First-principles data

| Crystal | Symmetry | Case | Method | Remark | Result |
|---|---|---|---|---|---|
| ZnO | P63mc | wurtzite structure, in shear on (11-22) along [11-2-3], other stresses relaxed | RPBE | - | true shear stress (at 1.4% shear strain) 0.66 GPa; true shear stress (at 3.5% shear strain) 1.63 GPa; true shear stress (at 7% shear strain) 3.19 GPa; true shear stress (at 10.5% shear strain) 4.60 GPa; true shear stress (at 14% shear strain) 5.74 GPa; true shear stress (at 17.5% shear strain) 6.33 GPa |
| Al | Fm-3m | in shear on (111) along [11-2], other stresses relaxed | r²SCAN | past the first instability in r2SCAN | true shear stress (at 17.5% shear strain) 4.09 GPa; true shear stress (at 19% shear strain) 4.15 GPa; true shear stress (at 21% shear strain) 4.07 GPa; true shear stress (at 24.5% shear strain) 3.64 GPa |